Computed values

compound, space group, system, functional, remark, result, observed
Y4GaN5, Pmn2_1, -, r²SCAN, -, calculated minimum direct band gap 0.82 eV, -
TiVZn4, F-43m, -, r²SCAN, -, calculated bandgap energy 0.00 eV, -
LaFeSnO5, Pna2_1, -, r2SCAN+U+rVV10, -, mean atomic volume 13.1 A^3/atom, -
Ba2NiGe2P5, P1, -, r²SCAN, -, magnetic moment per atom 0.00 μB per atom, -
BaSrY2S5, C2/m, -, r²SCAN, -, mean atomic volume 26.3 A^3/atom, -
HfN, P63/mmc, (10-10) surface, r²SCAN, -, electron work function 3.28 eV, HfN (Fm-3m): work function = 3.7 eV
CuIn4O3(OH)9, P1, -, r2SCAN+rVV10, -, shear modulus 48 GPa; Young modulus 126 GPa, -
Sr4CaFe5O15, P4/m, -, r²SCAN, -, bulk modulus 159 GPa, -
CaMnZnP2, P3m1, -, r²SCAN, -, formation energy from the elements -0.91 eV/atom, -
La4Cr4O11, P2/c, (212) surface, r2SCAN+U, may be polar, γ_surf 1.55 J/m^2, -
Fe3Si4O12, P-1, -, r2SCAN+U+rVV10, -, maximum local moment m_max 3.91 Bohr magnetons; volume magnetization μ_0M 0.00 T; energy gain of the FM state over the most stable alternative spin configuration -41 meV per magnetic atom, -
SrY2S2F4, I4/mmm, -, r²SCAN, -, magnetic moment per atom 0.00 μB per atom, -